Simulation summary

When a neutral vanadium vacancy in TiVO3 (space group R32) (40-atom supercell, elemental reference states) is calculated with PBEsol (remark: not the ground state; doubtful), the formation energy E_f is 1.52 eV.
We ran SevenNet-l3i5+D3(BJ) (machine-learned potential) on a neutral H vacancy in LiCa2TcH6 (space group Fm-3m) (40-atom cell, from the pure elements) and found that its formation energy E_f is 1.02 eV.
When a neutral tin interstitial in ordered Sn0.4Si0.2Ge0.4 (space group P1) (30-atom supercell, elemental reference states) is calculated with LDA, the formation energy E_f is 3.15 eV.
When a neutral gallium vacancy (6-fold site) in ordered In1.5Ga1.5S4 (space group Imm2) (28-atom supercell, elemental reference states) is calculated with r2SCAN, the formation energy E_f is -0.45 eV.